{"compound": "Ba2CaAs2", "space_group": "P21/c", "method": "r2SCAN+rVV10", "bulk modulus [GPa]": 33}
{"compound": "Al₂Pt₄Y₃", "space_group": "C2/m, no. 12", "method": "r2SCAN", "volume [Å³ per atom]": 20.4}
{"compound": "Li3SbS4", "space_group": "I-42m", "method": "HSE06", "calculated band gap [eV]": 3.33}
{"compound": "GaAu₇Ba₂", "space_group": "P-4m2, no. 115", "method": "r2SCAN", "absorption of a small sphere in water (400 to 700 nm) [μm²/μm³]": 26, "absorption of a small sphere in water (700 to 1350 nm) [μm²/μm³]": 5.9}
{"compound": "TiCuPS₅", "space_group": "P-1, no. 2", "method": "r2SCAN+rVV10 shifted to the HSE06 gap", "refractive index at 589 nm (nearly perpendicular to the ac plane)": 2.98, "refractive index at 589 nm (nearly perpendicular to the ab plane)": 3.33, "refractive index at 589 nm (along a)": 3.83}
{"compound": "TaHfB₄", "space_group": "Immm, no. 71", "method": "r2SCAN", "colour CIELAB (L*)": 79, "colour CIELAB (a*)": 1, "colour CIELAB (b*)": 12, "colour CIELAB (C*)": 12}
{"compound": "Ir₃Rh", "space_group": "Pm-3m, no. 221", "system": "Mössbauer hyperfine parameters of 193Ir", "method": "r2SCAN", "isomer shift against Ir metal (Ir) [mm/s]": 0.24}
{"compound": "NbTaRb₂O₆", "space_group": "Fm-3m, no. 225", "method": "r2SCAN", "formation energy [eV per atom]": -2.75}